First-principles data

| Crystal | Symmetry | Case | Theory | Result |
|---|---|---|---|---|
| AlGaMn | Amm2 | - | DFT-r2SCAN | magnetic moment 0.00 μ_B/atom |
| Ca2Pt2Ge | Fdd2 | (010) surface | DFT-r2SCAN | E_vac − E_F 3.15 eV |